Simulation summary

Crystal, Symmetry, Case, Theory, Remark, Result
Al5W, P6_322, "neutral Al vacancy (site 1 of 3), simulation box of 36 atoms", PBEsol, -, density of states N(E) averaged over approximately EF ± 0.4 eV 0.266 states/eV per atom
ordered Sn0.25Si0.75O2, Cmmm, "substitutional B on the Si site (site 1 of 2), 1 out of 6", LDA, "doubtful: the moment doesn't fit the electron count, so bands are partly filled on this k-mesh", calculated largest energy gap near the Fermi level 3.114 eV; calculated ε(lowest unoccupied) − ε(highest occupied) 0.000 eV
NiSi8Ti7, Cm, "neutral Si vacancy (site 6 of 6), supercell size: 32 atoms, reference: pure elements", LAK, doubtful: it includes the strain energy of another functional's geometry, defect formation energy 2.03 eV
C2MoTi, R-3m, "neutral Mo vacancy, supercell size: 28 atoms, reference: pure elements", RPBE, doubtful: it includes the strain energy of another functional's geometry, defect formation energy 3.94 eV
ordered Zr0.5Ti0.5Ge(0 1 0) slab, Amm2, thickness t = 5.8 Å, PBE, -, density of states N(E) averaged over approximately EF ± 0.2 eV 0.894 states/eV per atom
AgTi2(0 0 1) slab, I4/mmm, thickness t = 11.8 Å, LDA (VWN), doubtful: it includes the strain energy of another functional's geometry, γ_surf 3.06 J m⁻²
SnSi4C5, R3m, "N substituting for C (site 3 of 5), 20% N", PBE, doubtful, net μ_spin per cell 0.230 μ_B; maximum local spin moment 0.046 μ_B
C2SiZr, R3m, "substitutional Nb on the Zr site, 1 out of 7", PBE, doubtful: it includes the strain energy of another functional's geometry, ΔE_sub 0.34 eV
Pd4Se, P-421c, "(001) surface, 8.5 Å film", r2SCAN, -, γ_surf 1.28 J m⁻²
MoSSe3W, P3m1, "neutral Mo vacancy, simulation box of 24 atoms", vdW-DF, doubtful, net μ_spin per cell 0.369 μ_B; maximum local spin moment 0.074 μ_B
AsNbPTa(0 1 0) slab, Imm2, thickness t = 6.8 Å, PBEsol, doubtful: it includes the strain energy of another functional's geometry, γ_surf 2.75 J m⁻²
ordered CoGe0.25Si0.75, R3, "substitutional Sn on the Ge site, 1 out of 4", PBE, -, unit-cell parameter a 6.352 Å; c-axis length 7.890 Å; avg. dopant–NN distance (13 neighbors) 2.662 Å; relative change in volume per atom 2.075 %
ordered Ge0.2Si0.8, Cm, "neutral Si vacancy (site 2 of 5), 30-atom host supercell, Si-rich regime", TPSS, doubtful: it includes the strain energy of another functional's geometry, defect formation energy 3.49 eV
CeP2Rh2(1 0 0) slab, P4/nmm, thickness t = 4.1 Å, MS2, doubtful: it includes the strain energy of another functional's geometry, γ_surf 1.39 J m⁻²
BiIn3O6, R3, "substitutional Ce on the In site (site 1 of 3), 1 out of 9", PBEsol, -, ΔE_sub -3.70 eV
hexagonal-diamond Ge, P63/mmc, "(0001) surface, 10.1 Å film, hydrogen-capped", PET-OMAD-S (machine-learned potential), -, surface energy referenced to the bulk and molecular H2 0.270 J m⁻²